Calculated properties

| compound | theory | remark | added thickness [Å] | energy per cation from its crystalline oxide [eV] |
|---|---|---|---|---|
| a-SiO2/(Cs,Ba)O_x/a-HfO2 (Cs:Ba = 75:25 in the interlayer) | r²SCAN | a learned potential made the glass | 3.76 | -1.49 |
| a-SiO2/(Ti,Y)O_x/a-HfO2 (Ti:Y = 75:25 in the interlayer) | r²SCAN | a learned potential made the glass | 2.47 | 0.044 |
| a-SiO2/(B,Ta)O_x/a-HfO2 (B:Ta = 75:25 in the interlayer) | r²SCAN | a learned potential made the glass | 2.51 | 0.128 |
| amorphous SiO2/HfO2 with an oxide layer of Be | r²SCAN | a learned potential made the glass | 1.14 | 0.498 |
| a-SiO2/(Al,P)O_x/a-HfO2 (Al:P = 50:50 in the interlayer) | r²SCAN | a learned potential made the glass | 2.97 | -0.285 |
| a-SiO2/(Rb,Ba)O_x/a-HfO2 (Rb:Ba = 75:25 in the interlayer) | r²SCAN | a learned potential made the glass | 2.92 | -1.70 |
| WO_x-inserted amorphous SiO2/HfO2 | r²SCAN | a learned potential made the glass | 4.42 | 0.203 |
| a-SiO2/(Cs,Sc)O_x/a-HfO2 (Cs:Sc = 75:25 in the interlayer) | r²SCAN | a learned potential made the glass | 3.47 | -1.26 |
| a-SiO2/(Li,Zr)O_x/a-HfO2 (Li:Zr = 50:50 in the interlayer) | r²SCAN | a learned potential made the glass | 1.78 | -0.191 |
| a-SiO2/(Cs,Rb)O_x/a-HfO2 (Cs:Rb = 75:25 in the interlayer) | r²SCAN | a learned potential made the glass | 3.71 | -1.60 |
| a-SiO2/(Ge,Nb)O_x/a-HfO2 (Ge:Nb = 50:50 in the interlayer) | r²SCAN | a learned potential made the glass | 3.09 | 0.145 |
| a-SiO2/(Al,Po)O_x/a-HfO2 (Al:Po = 75:25 in the interlayer) | r²SCAN | a learned potential made the glass | 2.23 | 0.273 |